Simulation summary

PBEsol+SOC run on FeCo2Rh (space group I-4m2), at 4 GPa finished: N(E) within ~0.2 eV of EF = 1.433 states/eV per atom, maximum local spin moment = 2.640 Bohr magnetons, maximum on-site orbital magnetic moment (absolute value) = 0.085 Bohr magnetons
DFT (r2SCAN) run on Ba3Sr3As2PBr3 (space group Cm), +3.6% biaxial strain in the (010) plane, other dimensions held finished: static εr = 15
r²SCAN+SOC run on Ti4GaSnN2 (space group P-6m2) finished: ΔHf = -1.2 eV atom⁻¹
DFT-PBEsol run on ordered HgS0.6Te0.4 (space group R3m) finished: minimum optical phonon frequency ω_min at the Γ point (imaginary modes negative) = 15.57 cm-1